First-principles data

* monoclinic CrPSeS₃ [C2/m]: r²SCAN+rVV10 rms vibrational amplitude of chromium along a single axis at T = 0 K 0.043 Å, rms vibrational amplitude of phosphorus along a single axis at T = 0 K 0.047 Å, rms vibrational amplitude of selenium along a single axis at T = 0 K 0.042 Å, rms vibrational amplitude of sulfur along a single axis at T = 0 K 0.053 Å
* tetragonal Cs₂PdH₄ [P4₂/mnm]: r²SCAN+rVV10 rms vibrational amplitude of cesium along a single axis at T = 0 K 0.053 Å, rms vibrational amplitude of palladium along a single axis at T = 0 K 0.050 Å, rms vibrational amplitude of hydrogen along a single axis at T = 0 K 0.155 Å
* tetragonal Na₄NpO₅ [I4/m]: DFT (r2SCAN) rms vibrational amplitude of sodium along a single axis at T = 0 K 0.063 Å, rms vibrational amplitude of neptunium along a single axis at T = 0 K 0.027 Å, rms vibrational amplitude of oxygen along a single axis at T = 0 K 0.058 Å
* triclinic Zn₂(PO₄)(OH) [P1̄]: DFT (r2SCAN) rms vibrational amplitude of zinc along a single axis at T = 0 K 0.044 Å, rms vibrational amplitude of hydrogen along a single axis at T = 0 K 0.133 Å, rms vibrational amplitude of phosphorus along a single axis at T = 0 K 0.040 Å, rms vibrational amplitude of oxygen along a single axis at T = 0 K 0.057 Å